clean beta-phase Si3N4(0001) substrate after SiH3(NiPr2) adsorption, intact molecule, surface coverage 0.67 nm^-2 by r²SCAN+rVV10 (remark: not checked against measurements; the surface is metastable, as it has a lower form; at best metastable, as a reacted form is lower in r2SCAN+rVV10) -> adsorption energy E_ads (negative = exothermic) -1.79 eV
ScN (Fm-3m), in tension along [110], other stresses relaxed by DFT-r2SCAN (remark: past the first instability in r2SCAN) -> lateral strain ε_lat normal to the plane containing the load axis and [001] at 22.5% longitudinal tensile strain 0.6 %, lateral strain ε_lat normal to the plane containing the load axis and [001] at 25% longitudinal tensile strain 1.0 %, lateral strain ε_lat normal to the plane containing the load axis and [001] at 27.5% longitudinal tensile strain 1.4 %, lateral strain ε_lat normal to the plane containing the load axis and [001] at 30% longitudinal tensile strain 1.8 %, lateral strain ε_lat normal to the plane containing the load axis and [001] at 32.5% longitudinal tensile strain 2.3 %, lateral strain ε_lat normal to the plane containing the load axis and [001] at 35% longitudinal tensile strain 2.8 %
initially bare cubic TaN(100), then modified (added Cl: 1.3 per nm²), recoil ejection of Cl from the surface, primary knock-on atom Cl in the topmost position, 1 Cl–Ta bond to the slab, directed along the normal toward vacuum, 0.77 nm² cell, 0 K by r²SCAN+rVV10 on r²SCAN geometries (remark: not checked against measurements) -> unrelaxed removal energy of neutral Cl (all atoms fixed) 4.81 eV
zinc-blende Si0.5Ge0.5, Ni incorporated on the Si sublattice (Ni_Si), an ordered alloy, charge +1, spin 1/2, about C3v symmetry, nucleus: Si with 4 Ge at 2.40 Å, 7.86 Å from the atom with the most spin, mean of 3 alike by DFT-HSE06 (remark: sensitive to the k-mesh) -> net spin within the atom's Voronoi cell 0.006 electrons, local p-channel spin population (PAW-sphere projection) 0.003 electrons
amorphous 3:2:1 indium-gallium-zinc oxide, O atom (neighbours Ga at 1.95 Å (which has 4 O), Zn at 2.04 Å (4 O), In at 2.20 Å (5 O), In at 2.29 Å (7 O); 2.91 Å from the defect) at an O vacancy holding one H (charge -1; as H on metal; the missing O was bonded to 1 In, 1 Ga and 2 Zn; nearest metals Ga at 1.8 Å, Zn at 1.8 Å, In at 2.4 Å, Zn at 2.4 Å and Ga at 2.6 Å) by LAK on r²SCAN geometries (remark: such values missed their lab check; a learned potential made the glass; it may ionize in a larger cell; metals trap two of the electrons, and in HSE06 such forms are almost never as stable as charge +1; the sign means little, as η is near 1) -> electric quadrupole coupling constant C_Q of the O-17 nucleus 2.90 MHz, EFG asymmetry parameter η 0.92
zinc-blende AsGa (F-43m), O incorporated on the As sublattice neighboring Si incorporated on the Ga sublattice (O_As–Si_Ga), charge 0, Cs symmetry, atom: the defect's Si, with 1 O and 3 As as neighbours by DFT-r2SCAN -> on-site IFC along the stiffest principal axis (rest of the lattice fixed) 33.0 eV/Å², self-force constant along the middle principal axis with the rest of the lattice frozen 14.4 eV/Å², on-site force constant along the softest direction (all other atoms fixed) 10.1 eV/Å²
isolated W atom on Cu(100) precovered with 1/4 monolayer of C by r²SCAN+rVV10 (remark: not checked against measurements; the adatom is metastable, as it's lower once it enters or rearranges the surface; functionals disagree on its spin; the added element's arrangement is assumed) -> hopping barrier along the easiest diffusion direction 0.533 eV
hydroxylated α-cristobalite SiO2(101) (single silanols, 4.9 OH/nm²), band of the O-H stretch of weakly hydrogen-bonded OH bonded to Hf and Si (one mode per cell) at the reacting site after the step Ge-O-H* + Hf(NMe2)4 → Ge-O-Hf(NMe2)3* + HNMe2 (earlier: GeCl4 binds at O-H and loses Cl as HCl, then H2O replaces the grafted group's Cl with OH, releasing HCl (three times)), 1.6 nm² supercell by rev-vdW-DF2 (remark: the product may have lower forms) -> mean bond length ⟨r⟩ of the stretching bonds 0.982 Å
CH3N(CH2)CH3(ads) → CH3N(CH2)CH2(ads) + H(ads) on Al-terminated Ni2Al3(10-11) by r²SCAN+rVV10//rev-vdW-DF2 (remark: the same calculation in rev-vdW-DF2 missed its lab check) -> forward barrier Ea,fwd, referenced to the adsorbed reactant 1.44 eV
product complex of the vapor-phase ligand redistribution IrCl3 + AlI3 → IrCl2I + AlClI2, S = 1 by ωB97X-D3(BJ) -> Ir-I Mayer bond index for the longer of the additional bonds between the reactant fragments 0.41, chlorine–aluminum interatomic distance for the additional bond joining the reactants 2.17 Å, Mayer bond order of the extra chlorine–aluminum bond connecting the two reactant fragments 0.93, Hirshfeld charge of the first reactant fragment -0.36 e, integrated spin density on the atoms of reactant 1 1.35
non-crystalline Ga-Zn oxide of metal composition Ga:Zn = 2:1, H atom (of a hydroxyl; nearest O at 1.008 and 1.60 Å; its O has Ga at 1.84 Å (which has 4 O), Ga at 1.93 Å (5 O)) at interstitial H (charge +1; as a hydroxyl; nearest metals Ga at 2.3 Å, Ga at 2.5 Å, Ga at 2.5 Å, Ga at 2.7 Å and Zn at 2.8 Å) by HSE06 on r²SCAN geometries (remark: such values missed their lab check, which had only other elements; a learned potential made the glass; includes a lasting rearrangement of the glass) -> C_Q (e²qQ/h) of ²H 0.167 MHz, EFG asymmetry parameter η 0.16
wurtzite AlN (P63mc), Sb on N's site, net spin 0 μB at charge 0 and 1 μB at charge -1 by DD-r²SCAN -> charge-state transition level (0/1-) referenced to the VBM 6.06 eV, charge-state transition level (0/1-) under the CBM 0.59 eV
Ni(CH2CHCH2)2* → Ni(CH2CHCH2)(CH2CCH2)* + H* on the Ni-terminated (100) surface of δ-Ni2Si (b < a < c setting) with 8.6 SiCl/nm² preadsorbed, 1.05 nm² surface supercell by RPBE//rev-vdW-DF2 (remark: the layer has a lower arrangement that the search missed; the surface itself rearranges; the layer rearranges into a higher form than its reference, and a lower one may exist; the barrier may be too low, as DFT didn't follow the whole path; the clean surface was searched harder than the layer; it binds differently on the clean surface) -> change in apparent activation energy relative to the clean surface, both measured from the gas phase 6.66 eV
Al2MgO4 (Fd-3m), spinel structure, sheared along [1-10] on (111), with the other stress components free to relax by DFT-r2SCAN (remark: past the first instability in r2SCAN) -> relative change in shear-plane spacing at 45.5% shear strain 2.5 %
a 6-layer stack of BN in Ab Ca Ab Bc Ca Ab stacking, sites lettered from the bottom, anions in capitals by optB86b-vdW (remark: not checked against measurements; this method probably binds layers somewhat too strongly) -> interlayer adhesion energy per interface 25.66 meV/Å^2
Br-covered CoSi2(111), Si-Co-Si trilayer terminated (16.4 Br per nm², starting from the bare surface), removal of one surface atom as CoBr3(g), surface unit cell of 1.10 nm² by r²SCAN+rVV10 (remark: not checked against measurements; a rebuilt layer, which a real surface needn't reach; an upper bound; r2SCAN+rVV10's magnetism here may be an artefact) -> E_removal (easiest site found, any ligands from the surface) 5.12 eV
CH3C(CH3)CH3 adsorbed on (112)-oriented, Si-terminated tetragonal WSi2 after prior adsorption of 7.2 N atoms/nm², 1.24 nm² surface supercell by r²SCAN+rVV10//rev-vdW-DF2 (remark: the same calculation in rev-vdW-DF2 missed its lab check on clean surfaces; the surface itself rearranges) -> formation energy with CH4(g) and H2(g) as reference states 1.39 eV, change in adsorption energy relative to the clean surface (positive = weaker binding) -0.03 eV
gas-phase dissociation TeH(NEt2) → TeH + NEt2 by B2GP-PLYP-D3(BJ)//ωB97X-D3(BJ) (remark: not checked against measurements) -> D_0 1.65 eV
non-crystalline In-Zn oxide of metal composition In:Zn = 2:1, O atom (bonded to 3 In and 2 Zn; to 2 In and 2 Zn without the defect; 3.44 Å from the defect) at interstitial H (charge -1; as a hydroxyl; nearest metals Zn at 2.5 Å, Zn at 2.6 Å, In at 2.7 Å, In at 2.8 Å and In at 2.9 Å) by DFT-r2SCAN (remark: such values missed their lab check; a learned potential made the glass; metals trap two of the electrons, and in HSE06 such forms are almost never as stable as charge +1; includes a lasting rearrangement of the glass) -> electric quadrupole coupling constant C_Q of the O-17 nucleus -2.04 MHz, EFG asymmetry parameter η 0.46
A-La2O3, C incorporated on the O sublattice (C_O), total magnetic moment 2 μB for q = +2 and 1 μB for q = +1 by HISS (remark: one charge is never the lowest (negative U); this method missed its lab check) -> charge-state transition level (2+/1+) referenced to the VBM 3.62 eV, charge-state transition level (2+/1+) under the CBM 2.27 eV
SiO2-covered Si(110), Si atom (bonded to 4 Si at 2.37 to 2.54 Å; 1.4 Å from the defect's centre; 0.3 Å into the Si from the interface) at an O vacancy (charge 0; 0.9 Å into the amorphous SiO2 from the interface) in a stack by PBEsol ΔSCF on HSE06 geometries (remark: atoms' shifts narrowly missed their lab check; one small model of the interface; the frozen core made Si's shifts 12% too large in test molecules) -> defect-induced shift in the Si 2p binding energy of the same atom -0.54 eV, initial-state component of the Si 2p CLS vs. the same atom in the defect-free cell -0.24 eV, final-state contribution to the Si 2p core-level shift relative to the same atom without the defect -0.30 eV
otherwise H-covered Si(110), band of the symmetric Si-Cl stretch of Cl bonded to Si (mixed with the Si-Si stretch of Si bonded to three Cl and Si; one mode per cell) at the reacting site after the step SiHCl3(g) → SiCl3* + H* (at two bonded surface atoms (bare Si and bare Si)), 1.3 nm² cell by r²SCAN+rVV10 (remark: the product may have lower forms) -> fraction of the band's vibrational character from the assigned motion 60 %
NTi (Fm-3m), atomic oxygen adsorbed on the (100) surface, unreconstructed vicinal (501) surface, step along [010], 10.5 Å terraces, one O per 8.4 Å of step, O at the step bonded to 1 terrace N, 1 terrace Ti and 1 step-edge Ti by DFT-PBEsol -> Δz above the unrelaxed step-edge atoms 1.29 Å, lateral offset from the unrelaxed step edge toward the lower terrace -1.77 Å, shortest O-N interatomic distance 1.46 Å
amorphous 2:1:2 indium-gallium-zinc oxide, O atom (bonded to 2 In and 1 Zn at 1.93 to 2.19 Å), non-defective cell, melt-quench realization 5 by r²SCAN with semicore states (remark: such values missed their lab check; a learned potential made the glass) -> electric quadrupole coupling constant C_Q of the O-17 nucleus 5.43 MHz
ZB AlN containing 12.5% strontium and 12.5% silicon (cation basis), zero stress, one Al36Sr6Si6N48 special quasirandom structure (SQS) by r²SCAN+rVV10 (remark: not checked against measurements) -> energy relative to the wurtzite-type (B4) structure 29.7 meV per formula unit
reaction Ru(Me-amd)2(CO)2* → Ru(Me-amd)2(CO)* + CO* on Ru(0001) precovered with 1.9 Me-amd per nm², 1.59 nm² cell, Me-amd: N,N'-dimethylacetamidinate by harmonic transition-state theory on RPBE//rev-vdW-DF2 (remark: no saddle, as the path falls straight to the products; may be too fast, as any rise to the separated fragments isn't counted; the reactant is unbound in this method, so this means little) -> decadic logarithm of the forward rate coefficient in s⁻¹ at 200 °C 9.6, decadic logarithm of the forward rate coefficient in s⁻¹ at 300 °C 10.2, decadic logarithm of the forward rate coefficient in s⁻¹ at 400 °C 10.6
bulk ZnTe (F-43m) in which Na substitutes for 6.25% of the Zn (N_Na = 1.1×10²¹ cm⁻³), without spin-orbit coupling, r2SCAN+rVV10 cell size and shape kept as before doping, periodically spaced neutral dopants by DFT-r2SCAN (remark: not checked against measurements) -> number of valence-band holes per acceptor 1
alpha-Al2O3 (R-3c), C on Al's site next to Cl on O's site, charge +1, spin 1/2, about C1 symmetry, nucleus: Cl with 3 Al at 2.13 to 2.27 Å and 1 C at 2.39 Å, part of the defect, 2.39 Å from the atom with the most spin by PBEsol on HSE06 geometries (remark: the sign means little, as η is near 1) -> ³⁵Cl nuclear quadrupole coupling constant e²qQ/h 10.9 MHz
monolayer WS2 sheet, etch step O3(g) → O (on 1 S) + O2 (near the surface, with no covalent bond to it) (O3 breaking its O-O bond), surface unit cell of 1.39 nm² by rev-vdW-DF2//r²SCAN+rVV10 (remark: not checked against measurements; a spin crossing wasn't calculated) -> activation barrier relative to the adsorbed state 0.64 eV, transition-state energy relative to the separated reactants 0.38 eV, overall barrier height, max(Ej − Ei) for state j after state i 0.64 eV
amorphous In-Ga-Zn oxide (In:Ga:Zn = 2:1:3), Zn atom (bonded to 4 O; 3.55 Å from the defect) at interstitial H (charge -1; as H on metal; nearest metals In at 1.9 Å, In at 2.0 Å, In at 3.0 Å, Zn at 3.5 Å and Zn at 3.6 Å) by LAK on r²SCAN geometries (remark: such values missed their lab check; a learned potential made the glass; usually not the lowest form at this charge; includes a lasting rearrangement of the glass) -> ⁶⁷Zn quadrupolar coupling constant C_Q -19.1 MHz
Ga3AlP4 (P-43m), Ta on Ga's site, an ordered alloy by DD-RSH-CAM (remark: spin-orbit coupling matters here, and is left out; less sure for a partly filled d or f shell; a charge may not be stable) -> charge-state transition level (0/1-) referenced to the VBM 2.28 eV, charge-state transition level (0/1-) under the CBM 0.10 eV
O vacancy with 2 H atoms added near the interface between Al2O3 and GaN(0001), Ga-face (0001) GaN/a-Al2O3 interface 1, 2.7 Å into the Al2O3 by DFT-HSE06 (remark: one site in one model; the passivant doesn't stay bonded at the defect; the defect moves or rebonds away from this site; this method missed its lab check) -> isotropic Ga-69 hyperfine coupling constant of the atom with the largest spin density, charge state +3 1742.1 MHz